Computed values

Compound & Symmetry & Case & Functional & Remark & Result & measured \\
\hline
MgZrInC & P-6m2 & B substituting for C, 1 in 8 & DFT (PBEsol) & - & substitution energy 1.02 eV & - \\
Ga5P4As & R3m & - & MACE-MPA-0 (machine-learned potential) & - & energy of formation -0.41 eV/atom & - \\
Sb2Se3 (antimony triselenide) & Pnma, orthorhombic & freestanding sheet, 1-layer-thick film & HSE06@PBE & - & theoretical smallest direct gap 1.382 eV & bulk Sb2Se3 (orthorhombic, Pnma): smallest direct gap 1.17 eV (298 K) \\
InAlS2 & - & freestanding sheet & HSE06 hybrid DFT & doubtful & ionization energy 7.34 eV & - \\